| crystal | space group | system | functional | result |
|---|---|---|---|---|
| monoclinic AcAsS | P21/m | start: r²SCAN | G0W0 from r²SCAN | lowest direct QP gap from one-shot GW starting from r2SCAN 1.09 eV; minimum direct gap minus fundamental gap from G0W0 on top of r2SCAN 0.00 eV |
| Pb7NiAl16Se16S16 | P2 | - | HSEsol | calculated E_gap 1.99 eV |
| LuHf2ZrN5 | Cmcm | - | r²SCAN | bulk modulus B0 221 GPa |
| Y2Al25N27 | P3m1 | - | r²SCAN | modulus of rigidity 124 GPa; Young's modulus 309 GPa |